GaAs [F-43m], Ni on Ga's site at the Ga core of the Frank partial of vacancy type, Burgers vector 1/3⟨111⟩, line along ⟨110⟩, fault plane (111), lowest core structure found, one defect per 16.0 Å of line | r2SCAN (remark: this method missed its lab check in Si) | defect–dislocation binding energy at midgap E_F, q = 0 at the core and q = -1 in the bulk, positive for attraction: 0.62 eV | defect–dislocation interaction energy at defect charge q = 0, with attraction counted as positive: 0.81 eV | defect–dislocation interaction energy at defect charge q = -1, with attraction counted as positive: 0.75 eV